{"formula": "CaPdSi₃", "sg": "Cmmm, orthorhombic", "case": "on the lattice of CaNiSi3", "xc": "optB86b-vdW", "electronic DOS in a window of about ±0.2 eV centered on the Fermi energy [states/eV per atom]": 0.330}
{"formula": "ScInPo2", "sg": "P-3m1", "xc": "SG4", "Debye temperature from elastic constants [K]": 156.5}
{"formula": "TaPtSe₂Te₂", "sg": "P3̄m1, trigonal", "xc": "rVV10", "formation energy [eV/atom]": -0.29}
{"formula": "SrPb₂Te₃", "sg": "Immm, orthorhombic", "xc": "DFT-LDA", "calculated band gap Eg [eV]": 1.09}